DFT results

Task: estimate the PBE result for Hf2 O8 Ti1 Zr1 (P2) (uniaxial strain ε = +0.8% along [001]).
Answer: electron band mass 0.98 mₑ

Q: What does PBEsol give for In1 Ni2 Sb1 (Pmn21) (strained +1.8% in shear between [001] and [010])?
A: The E_strain is 0.943 meV per atom and the shearing stress (τ) is 1.018 GPa.

Q: What does PBE give for Ge3 Si1 (P-4m2) (+2.4% equibiaxial strain in (001)) (remark: without LO-TO splitting)?
A: The highest Γ-point phonon frequency is 367 cm-1.

Q: What does rVV10 give for rock-salt thorium mononitride?
A: The N(E) within ~0.2 eV of EF is 0.505 states/eV per atom, the ⟨vF⟩ is 6.893 10⁵ m/s, the isotropic shear modulus μ (Hill approximation) is 87.37 GPa, the polycrystalline Young's modulus (Hill) is 224.4 GPa, the C11 is 319.8 GPa and the C12 is 100.3 GPa.